Calculated properties

## aqueous cleavage of the In-O bond of [In(OH)3-OSi(OH)3]⁻ (a cluster model of a silicate of In) by F⁻, 3 added explicit waters, c(etchant) = 1 mol/L, via initial addition of the new group to the metal
PBE0-D3(BJ)/SMD//B3LYP-D4 results
remark: this method missed its lab check; continuum solvation is poor at so high a charge; the metal has fewer neighbors than in many solids, so may react far more easily than its film; the metal may hold too few waters; ωB97M-V's barriers on metals are below measured ones; forms with a further bridge, which can be much lower, were left out
Gibbs free energy of activation ΔG‡ at 25 °C for the greatest climb from the reactants or any previously reached minimum: 41.9 kJ/mol
log₁₀(k_TST/s⁻¹) per bond (25 °C, [etchant] = 1 M): 5.4

## the aqueous cleavage of the W-O bond of WO2(OH)-OWO2OH (a cluster model of WO3) by HBr, 3 further explicit waters, etchant at 1 mol/L, its parts already together, a path on which the metal first binds the new group
LC-ωPBE-D3(BJ)/SMD//B3LYP-D4 results
remark: this method missed its lab check; the metal has fewer neighbors than in many solids, so may react far more easily than its film; the metal may hold too few waters; ωB97M-V's barriers on metals are below measured ones; forms with a further bridge, which can be much lower, were left out
Gibbs free energy of activation ΔG‡ at 25 °C for the greatest climb from the reactants or any previously reached minimum: 47.6 kJ/mol
log10 k (Eyring, per bond, k in s⁻¹, 25 °C, 1 M preassociated etchant): 4.5

## Hf-N scission by H3PO4 at an oxidized Hf nitride surface (aqueous, cluster model Hf(OH)3-NHHf(OH)3), 3 added explicit waters, c(etchant) = 1 mol/L, via initial addition of the new group to the metal
LC-ωPBE-D3(BJ)/SMD//B3LYP-D4 results
remark: this method missed its lab check; rough, as its top isn't a saddle; the metal has fewer neighbors than in many solids, so may react far more easily than its film; the metal may hold too few waters; ωB97M-V's barriers on metals are below measured ones; forms with a further bridge, which can be much lower, were left out
Gibbs free energy of activation ΔG‡ at 25 °C for the greatest climb from the reactants or any previously reached minimum: 70.6 kJ/mol
log₁₀(k_TST/s⁻¹) per bond (25 °C, [etchant] = 1 M): 0.4

## water attack facilitated by H3PO4(aq) on the SiN_x model cluster Si(NH2)(OH)2-N(SiH3)2 with rupture of the Si–N bond, associative pathway, 3 additional explicit waters, etchant concentration 1 mol/L
PBE0-D3(BJ)/SMD//B3LYP-D4 results
remark: this method missed its lab check; ωB97M-V's Si-N barriers are far below those from measured etch rates
Gibbs free energy of activation ΔG‡ at 25 °C for the greatest climb from the reactants or any previously reached minimum: 34.0 kJ/mol
log₁₀(k_TST/s⁻¹) per bond (25 °C, [etchant] = 1 M): 6.8

## the aqueous cleavage of the B-O bond of [B(OH)F2-OSiH3]⁻ (a cluster model of borosilicate glass) by water (helped by H3PO4), 3 further explicit waters, etchant at 1 mol/L, dissociative path
ωB97M-V/C-PCM//B3LYP-D4 results
remark: this method missed its lab check
Gibbs free energy of activation ΔG‡ at 25 °C for the greatest climb from the reactants or any previously reached minimum: 72.3 kJ/mol
log₁₀(k_TST/s⁻¹) per bond (25 °C, [etchant] = 1 M): 0.1

## aqueous Si–N hydrolysis of the Si(OH)3-NH2 cluster model of SiN_x with water as the attacking species, associative mechanism, in pure water, 6 extra water molecules treated explicitly
ωB97M-V/SMD//B3LYP-D4 results
remark: this method missed its lab check; ωB97M-V's Si-N barriers are far below those from measured etch rates
Gibbs free energy of activation ΔG‡ at 25 °C for the greatest climb from the reactants or any previously reached minimum: 49.6 kJ/mol
common logarithm of the transition-state theory (TST) rate per bond per second in pure water at 25 °C: 4.1

## Si–Ge bond cleavage in Si(GeH3)2(OH)-GeH3 (a cluster model of SiGe) by OH⁻ in aqueous solution, associative pathway, 3 additional explicit waters, etchant concentration 1 mol/L
r2SCAN-D4/SMD//B3LYP-D4 results
remark: this method missed its lab check; ωB97M-V's barriers for Ge and SiGe are far above those from measured etch rates
Gibbs free energy of activation ΔG‡ at 25 °C for the greatest climb from the reactants or any previously reached minimum: 59.2 kJ/mol
log₁₀(k_TST/s⁻¹) per bond (25 °C, [etchant] = 1 M): 2.4

## the aqueous cleavage of the Si-H bond of Si(SiH3)3-H (a cluster model of silicon) by water (helped by H3PO4), 3 further explicit waters, etchant at 1 mol/L, direct path with no adduct
ωB97M-V/C-PCM//B3LYP-D4 results
remark: this method missed its lab check
Gibbs free energy of activation ΔG‡ at 25 °C for the greatest climb from the reactants or any previously reached minimum: 157.5 kJ/mol
log₁₀(k_TST/s⁻¹) per bond (25 °C, [etchant] = 1 M): -14.8